compound, symmetry, method, "plasma energy in r2SCAN, with any correction for spin-orbit coupling [eV]"
lanthanum bismuth oxide (La3BiO), Pm-3m, "the bands' velocities (r2SCAN, with PBEsol's spin-orbit correction)", 5.01
lanthanum indium telluride (La2InTe), Cmcm, "the bands' velocities (r2SCAN, with PBEsol's spin-orbit correction)", 2.35